Calculated properties

CoSn4 in P4/nbm was studied in r²SCAN+SOC, where its density of states within about 0.2 eV of the Fermi level equals 0.401 states/eV per atom.
Within r2SCAN, Se substituting for N (Se$_{\mathrm{N}}$) in InAl$_{2}$NP$_{2}$ in I$\bar{4}$m2 (1 in 5) is found to have a lattice constant a of 3.786 Å, a lattice constant c of 15.79 Å, a mean distance from the doped site to its 4 nearest neighbours of 2.582 Å and a change in volume per atom of 5.860 %.
Within PBEsol, Y3LuAs2SbBi in Pm, #6 is found to have a computed band gap of 0.00 eV.
Within vdW-DF-cx, the Ti$_{2}$CSb(11$\bar{2}$0) surface in R$\bar{3}$m (9.6 Å film) (remark: doubtful: it includes the strain energy of another functional's geometry) is found to have a surface energy of 2.02 J/m2.
Ta$_{2}$VO$_{6}$ in P$\bar{3}$1m was studied in PBEsol+U (remark: doubtful), where its hole mass (harmonic mean over directions) equals 3.645 m_e.
Within SevenNet-l3i5 (machine-learned potential), Bi substituting for Si in Li4Pt3Si in R32 (1 in 4) is found to have a substitution energy of 2.68 eV.
A neutral Al monovacancy (V$_{\mathrm{Al}}$) (site 1 of 3) in TiAl$_{5}$ in Cmmm (36-atom cell) was studied in LDA, where its density of states within about 0.4 eV of the Fermi level equals 0.572 states/eV per atom.
Neutral interstitial Au (Au$_{\mathrm{i}}$) in BaAuIn$_{3}$ in I4mm (25-atom cell, from the pure elements) was studied in PET-OMAD-S (machine-learned potential), where its formation energy equals 0.72 eV.
Within r2SCAN, the (110) surface of zinc-blende BP in F-43m (14.4 Å film) is found to have a surface energy of 2.10 J/m2.
the CaMgIn(100) surface in P4/nmm (4.4 Å film) was studied in BEEF-vdW, where its density of states within about 0.2 eV of the Fermi level equals 0.768 states/eV per atom.
the TiNbV(110) surface in P4/nmm (4.5 Å film) was studied in PBEsol, where its surface energy equals 2.19 J/m2.
the CsAsH(010) surface in C2/m (8.5 Å film) was studied in LDA, where its work function equals 2.87 eV.